[r2SCAN] NbVSe5 (C2): atomic volume = 23.3 Å³/atom
[LAK] GaGeZr6 (P-6m2) (remark: doubtful): density of states within about 0.2 eV of the Fermi energy = 0.521 states/eV per atom